First-principles data

When C4H3N3O (Pna21) is calculated with r2SCAN+rVV10, the mean Bader charge (C) is 0.97 e, the mean Bader charge (H) is 0.45 e, the mean Bader charge (O) is -1.28 e and the mean Bader charge (N) is -1.32 e.
When NbScGe (P4/nmm, #129) is calculated with DFT-r2SCAN, the mean Bader charge (Sc) is 1.50 e, the mean Bader charge (Nb) is 0.37 e and the mean Bader charge (Ge) is -1.88 e.